r2SCAN gives Ga9Zn2Ca2Na (space group No. 71) a mass density of 5.40 g/cc, a decomposition energy (negative if stable) of 58 meV atom⁻¹, an E_coh of 2.72 eV atom⁻¹ and a total density of states (TDOS) at E_F of 0.26 per eV per atom. optB88-vdW gives WSbAsSe2 (space group No. 149) a mass density of 6.80 g/cc and a decomposition energy (negative if stable) of 40 meV atom⁻¹. r2SCAN predicts that Ta3HfIn3Ba5O18 (space group No. 2) has a mass density of 7.95 g/cc and an E_coh of 6.29 eV atom⁻¹. r2SCAN predicts that NiNbSi (space group No. 62) has a mass density of 7.43 g/cc, a decomposition energy (negative if stable) of -47 meV atom⁻¹, an E_coh of 6.01 eV atom⁻¹ and a total density of states (TDOS) at E_F of 0.61 per eV per atom. r2SCAN+U gives NiAg2O2 (space group No. 166) a mass density of 8.55 g/cc, a decomposition energy (negative if stable) of 32 meV atom⁻¹ and a total density of states (TDOS) at E_F of 0.29 per eV per atom. r2SCAN predicts that Ti23PdBa6O54 (space group No. 6) has a mass density of 4.59 g/cc, a decomposition energy (negative if stable) of 19 meV atom⁻¹ and an E_coh of 6.55 eV atom⁻¹. rev-vdW-DF2 gives AlTe2 (space group No. 164) a mass density of 5.50 g/cc, a decomposition energy (negative if stable) of 116 meV atom⁻¹ and a total density of states (TDOS) at E_F of 0.53 per eV per atom. r2SCAN+D4 gives Hf3SeS (space group No. 129) a mass density of 10.71 g/cc, a decomposition energy (negative if stable) of 71 meV atom⁻¹ and a total density of states (TDOS) at E_F of 0.30 per eV per atom.